First-principles data

formula & space group & system & functional & remark & result \\
\hline
gas-phase ion-pair formation e⁻ + Ni(allyl) → Ni⁻ + allyl⁺ + e⁻ & - & - & B2GP-PLYP-D3(BJ)//ωB97X-D3(BJ) & not checked against measurements & thermochemical threshold Eth(0 K) 8.89 eV \\
fluorinated α-Al2O3(0001), with 10.2 F per nm² & - & ligand transfer F* + AlCl(CH3)2 → Cl* + AlF(CH3)2, which hands Cl to a top Al atom (originally bonded to 2 O and 2 F), 1.37 nm² cell & r²SCAN+rVV10 & the starting site has a lower form & length of the Cl–Al bond formed in the reaction, in the product geometry 2.06 Å \\
ScF3(100) at its fivefold site & - & reaction Sc* + F* + HBr(g) → ScBr* + HF(g) at a top Sc atom (originally bonded to 5 F), lateral cell area of 1.62 nm² & HSE06-D3(BJ)//r²SCAN+rVV10 & not checked against measurements & reaction energy for uptake of the ligand -0.08 eV \\
Rb2Au3 & Immm, #71 & crystal structure from r²SCAN, cell edges a, b, c in order of increasing length & HSE06 + Boltzmann transport with a constant relaxation time & the same calculation in r2SCAN missed its lab check on Hall coefficients for a constant mean free path; so anisotropic that a polycrystal's value can lie far from the mean & ordinary low-field Hall coefficient RH for B ∥ a at 295 K (negative for electrons) -4.33 ×10⁻¹⁰ m³/C; ordinary RH (B ∥ b, B → 0, 295 K) -4.98 ×10⁻¹⁰ m³/C; low-field ordinary Hall coefficient RH at 295 K for B ∥ c 0.881 ×10⁻¹⁰ m³/C; orientationally averaged weak-field ordinary Hall coefficient at 295 K -2.81 ×10⁻¹⁰ m³/C \\
methylated a-SiO2 (SiOCH model) with 2.8 Si-CH3 and 1.4 OH per nm² & - & reaction O-H* + Ru(EtCp)2 → O-Ru(EtCp)* + EtCpH (Ru(EtCp)2 = bis(ethylcyclopentadienyl)ruthenium) at a full inhibitor layer of 1,3-dimethylimidazol-2-ylidene (bound by IMe + H* → C5H9N2*; 0.7 per nm²), 1.45 nm² surface unit cell, gas-phase pressure of 10 Pa & transition-state theory on HSE06-D3(BJ)//r²SCAN+rVV10 & not checked against measurements; one patch of a glass that a learned potential made; the slab may have a lower form; with estimated vibrations & log10 of the net rate per site in s⁻¹ at 150 °C, ignoring competing reactions -20.8; log10 of the net rate per site in s⁻¹ at 250 °C, ignoring competing reactions -16.3; log10 of the net rate per site in s⁻¹ at 350 °C, ignoring competing reactions -13.6 \\
the gas-phase reaction BH2(OEt) → BH2 + OEt & - & - & a collision-limit estimate on PBE0-D3(BJ) & not checked against measurements & common logarithm of an upper bound on the high-pressure-limit rate constant in s⁻¹ at 200 °C -43.4; common logarithm of an upper bound on the high-pressure-limit rate constant in s⁻¹ at 300 °C -32.5; common logarithm of an upper bound on the high-pressure-limit rate constant in s⁻¹ at 400 °C -24.8 \\
one Sr atom on free-standing monolayer h-BN with a V_B + 3 O complex (single B vacancy, 3 rim atoms replaced by O) & - & - & RPBE on r²SCAN+rVV10 geometries & the same calculation in r2SCAN+rVV10 missed its lab check & adsorption energy at the most stable site, relative to the isolated atom (positive = bound) -0.04 eV; energy of the transition state for crossing the sheet, with the free atom as zero 3.63 eV; most favorable site energy, adatom on the perfect sheet as reference -0.09 eV; energy relative to an adatom on the pristine sheet at the transition state for passing through 3.50 eV \\
pseudomorphic Pt/Ir(111) & - & - & GGA-PBEsol & the same calculation in r2SCAN+rVV10 missed its lab check on wetting & incremental formation energy per atom of layer 1 vs. unstrained bulk metal (negative values indicate wetting) -0.37 eV; formation energy per atom of monolayer 2 relative to the unstrained bulk metal -0.02 eV; formation energy per atom of monolayer 3 relative to the unstrained bulk metal 0.07 eV; formation energy of the first monolayer per unit area, from the bulk metal and the bare substrate -0.94 J/m^2; overlayer-to-subsurface energy difference per atom, E_sub − E_surf, for the first ML capped by one substrate layer 0.60 eV \\
amorphous In-Ga-Zn oxide (In:Ga:Zn = 2:1:1) & - & O atom (bonded to 3 In and 1 Ga; 3.50 Å from the defect) at an O vacancy (charge +2; the missing O was bonded to 2 In and 2 Zn; nearest metals Zn at 2.2 Å, Zn at 2.4 Å, In at 2.5 Å, In at 2.7 Å and Ga at 2.9 Å) & LAK on r²SCAN geometries & such values missed their lab check; a learned potential made the glass; includes a lasting rearrangement of the glass & ¹⁷O quadrupole coupling C_Q (eQV_zz/h) 2.10 MHz \\
gas-phase dissociative ionization e⁻ + SnMe2Br2 → SnMe2Br + Br⁺ + 2 e⁻ & - & - & CCSD(T)//ωB97X-D3(BJ) & not checked against measurements & thermochemical threshold Eth(0 K) 15.16 eV \\
single Ir adatom at a close-packed step of fcc Co(100) & - & - & transition-state theory on r²SCAN+rVV10 with RPBE's prefactor & this method missed its lab check on barriers; the adatom is metastable, as it's lower once it enters or rearranges the surface & on-terrace surface-diffusion hopping rate per path at 25 °C 1.6e-06 s⁻¹; on-terrace surface-diffusion hopping rate per path at 100 °C 0.0070 s⁻¹; on-terrace surface-diffusion hopping rate per path at 250 °C 100 s⁻¹; on-terrace surface-diffusion hopping rate per path at 400 °C 20000 s⁻¹ \\
Y3Pt2Ga9 & Immm, #71 & crystal structure from r²SCAN, cell edges a, b, c in order of increasing length & LAK + Boltzmann transport with a constant mean free path & the same calculation in r2SCAN missed its lab check; a component's sign depends on the scattering that is assumed; so anisotropic that a polycrystal's value can lie far from the mean & ordinary low-field Hall coefficient RH for B ∥ a at 295 K (negative for electrons) 5.07 ×10⁻¹⁰ m³/C; ordinary RH (B ∥ b, B → 0, 295 K) 1.50 ×10⁻¹⁰ m³/C; low-field ordinary Hall coefficient RH at 295 K for B ∥ c -0.677 ×10⁻¹⁰ m³/C; orientationally averaged weak-field ordinary Hall coefficient at 295 K 1.97 ×10⁻¹⁰ m³/C \\
aniline/W(110) adsorption system with a clean substrate surface & - & molecularly adsorbed at 0.88 per nm² & vdW-DF2 & - & shortest interfacial C-W bond, adsorbate C to substrate W 2.32 Å \\
neutral Nb atom interacting with a neutral Hg atom in vacuum & - & state: lowest found, energy reference: free atoms & scalar-relativistic ωB97M-V & not checked against measurements & interaction energy at a separation of 2.4 Å 0.472 eV; interaction energy at a separation of 2.6 Å -0.058 eV; interaction energy at a separation of 2.8 Å -0.243 eV \\
HfO2:Gd,Sc (Pbcn, cation fractions 6.25% Gd and 6.25% Sc, compensating V_O on 3.12% of O sites) & - & fully relaxed, single Hf28Gd2Sc2O62 SQS & r²SCAN+rVV10 & - & mean Bader net atomic charge on gadolinium 2.22 e; mean Bader net atomic charge on hafnium 2.73 e; mean Bader net atomic charge on scandium 2.10 e; mean Bader net atomic charge on oxygen -1.37 e \\
AlN, layered hexagonal, buckling suppressed by constraint, La dopant on 8.33% of cation sites & - & on a wurtzite-phase (0001) template at 0% epitaxial strain, single quasirandom Al44La4N48 supercell & HSE06 on r²SCAN+rVV10 geometries & not checked against measurements & energy difference from the wurtzite film, E − E_film(wurtzite) 439.6 meV per formula unit \\
Σ3 (77-8)/(-1-14) ATGB with a [1-10] tilt axis in bcc-Mo & - & - & RPBE & not checked against measurements & work of separation 4.87 J/m^2 \\
hydrogenated amorphous carbon (a-C:H, 36 at.% H, C96H54 cell) & - & reaction C=C + H2O → C(OH)-CH of one molecule with one C=C bond, at one 1.33 Å bond picked as typical, with the attacked C bonded to 3 C, and the double bond's other C to 3 C at angles of 108° and 125° to the bond & r²SCAN on r²SCAN+rVV10 geometries & barely checked against measurements; the glass is a bond-switching model; probably about 0.2 eV too low, to judge by coupled cluster on molecules; the highest of 2 saddles & TS energy (relative to the isolated molecule and bare glass) 2.78 eV; barrier to reaction from the molecule's energetically most favourable state beside the bond 2.74 eV \\
gaseous MoMeCl5 & - & name: pentachloro(methyl)molybdenum & ωB97X-D3(BJ) & - & Hirshfeld atomic charge of Mo 0.69 e; net Hirshfeld charge on the Me ligand -0.04 e; least positive Hirshfeld partial charge among the chlorine atoms -0.20 e; max. Hirshfeld charge on one Cl atom -0.09 e \\
CH3O_ads on iridium (111) & - & - & r²SCAN+rVV10//rev-vdW-DF2 & the same calculation in rev-vdW-DF2 missed its lab check & E_f [CH4(g)/H2O(g)/H2(g) reference] 1.09 eV \\
reaction 3 Al(CH3CH(CH2)CH3)3(g) + Ti(C6H6)2(g) → Al3Ti(s) + 2 C6H6(g) + 9 CH3C(CH2)CH3(g) + 9/2 H2(g) & - & - & CCSD(T) with measured sublimation enthalpies and rev-vdW-DF2's formation energy of the solid & - & enthalpy change of the reaction at 298 K 4.28 eV \\
gas-phase reaction TeH(hmds) → Te + SiMe3(NHSiMe3) & - & hmds: bis(trimethylsilyl)amido & transition-state theory on PBE0-D3(BJ) & not checked against measurements; the products need a change of spin & decadic logarithm of k∞ in s⁻¹ at a temperature of 200 °C -2.1; decadic logarithm of k∞ in s⁻¹ at a temperature of 300 °C 0.5; decadic logarithm of k∞ in s⁻¹ at a temperature of 400 °C 2.4 \\
amorphous Si3N4 film surface with NH2 and NH site densities of 4.3 and 4.3 nm⁻², respectively & - & reaction N-H* + Mo(NMe2)4 → N-Mo(NMe2)3* + HNMe2 (Mo(NMe2)4 = tetrakis(dimethylamido)molybdenum), 1.16 nm² surface unit cell, gas-phase pressure of 10 Pa & transition-state theory on HSE06-D3(BJ)//r²SCAN+rVV10 & r2SCAN+rVV10 missed its lab check on sticking probabilities; a structure isn't fully relaxed; its edge-sharing tetrahedra may be unusually reactive; one patch of a glass that a learned potential made; the adsorbed and transition states count from slightly different forms of the surface; the slab has a lower form & log10 of the net rate per site in s⁻¹ at 150 °C, ignoring competing reactions -0.4; log10 of the net rate per site in s⁻¹ at 250 °C, ignoring competing reactions -0.9; log10 of the net rate per site in s⁻¹ at 350 °C, ignoring competing reactions -1.1; log10 of the net rate per site in s⁻¹ at 450 °C, ignoring competing reactions -1.3 \\
Ni2Al3 & P-3m1, #164 & interstitial O (O_{i}) & r²SCAN + defect scattering theory & not checked against measurements; another form has nearly the same energy & orientationally averaged specific residual resistivity (dilute limit) 16.5 μΩ cm per at.%; a-axis residual resistivity per atomic percent in the dilute limit 13.0 μΩ cm per at.%; residual resistivity increase per at.% of defects along [001], dilute limit 23.5 μΩ cm per at.% \\
O vacancy with added N near the amorphous HfO2/amorphous In3GaZn2O8 interface & - & 0.5 Å deep in a-In3GaZn2O8, measured from interface 1 & HSE & one site in one model & net spin moment of the cell at charge +2 1 Bohr magnetons; N–O bond length, the shortest bond of the N atom, in charge state +2 1.302 Å; IAO-based partial atomic charge on N at total charge +2 -0.49 e; largest Hirshfeld atomic magnetic moment, on N, in charge state +2 0.45 Bohr magnetons \\
TaAs & I41md & free-standing 1.12 nm thick (112) film, 10 atomic layers, unlike faces with the top one Ta-terminated & PBEsol on rescaled r²SCAN geometries & not checked against measurements & energy per atom relative to the bulk crystal at 0 K 0.409 eV atom⁻¹; effective surface energy γ_eff at 0 K (excess energy per nominal area) 2.14 J/m^2 \\
t-phase HfO2 (P42/nmc) with 6.25% In (cation-site basis) and 1.56% compensating O vacancies (O-site basis) & - & epitaxially strained to the (001) plane of the polar phase at 0% biaxial strain, in its own lowest-energy orientation, single Hf30In2O63 SQS & r²SCAN+rVV10 & not checked against measurements; the tetragonal cell is distorted, and is tetragonal only on average & min(apc, bpc, cpc) 5.028 Å; intermediate pseudocubic lattice constant 5.077 Å; maximum pseudocubic lattice parameter 5.232 Å \\
protonolysis reaction IrCl(CO)3(g) + HCOOH(g) → Ir(HCOO)(CO)3(g) + HCl(g) & - & - & CCSD(T)//ωB97X-D3(BJ) & the same calculation in ωB97M-V missed its lab check on transition metals' reaction enthalpies & enthalpy change of the reaction at 298 K 40.7 kJ/mol \\
polar orthorhombic (Pca21) HfO2 with Zr on 75% of the cation sites, with the dopants filling adjacent cation planes in turn, normal to the polar phase's c axis & - & stress-free, Zr24Hf8O64 cell, uniform polarization reversal through the tetragonal structure & LDA & not checked against measurements & polarization switching barrier 46.2 meV per formula unit; energy offset of the reversed-polarization state from the starting state, without dopant migration 0.0 meV per formula unit; Ps along c (ΔP/2) 56.5 μC cm⁻² \\
Ga-doped 3C-SiC (F-43m) with 3.12% of the Si sites substituted (1.5×10²¹ cm⁻³) & - & periodically doped with neutral impurities, r2SCAN cell parameters from before doping, excluding SOC & HSE06 on r²SCAN geometries & not checked against measurements & EV(doped) − EV(undoped) with the host cores aligned 0.172 eV; Bloch spectral weight of the VB edge 88 %; Ga share of the VB edge 4.6 %; ΔE_CBM (doped minus undoped, host cores aligned) 0.106 eV; unfolded spectral weight of the conduction band minimum 98 %; CBM weight on Ga 2.1 % \\
Ca2Ni12As7 & P-6 & r2SCAN structure & PBEsol + Boltzmann transport with a constant mean free path & not checked against measurements & [ρ(B) − ρ(0)]/ρ(0) (orbital, B ⊥ J, mean of three axes, Bλ = 100 T nm) 2.7 %; [ρ(B) − ρ(0)]/ρ(0) (orbital, B ⊥ J, mean of three axes, Bλ = 1000 T nm) 80 %; orbital LMR at B × MFP = 100 T nm (mean of three axes) 1.5 %; orbital LMR at B × MFP = 1000 T nm (mean of three axes) 31 % \\
LuCu4Al8 & I4/mmm, #139 & cell and coordinates from the r²SCAN meta-GGA & HSE & - & average Fermi velocity 8.30 ×10⁵ m/s \\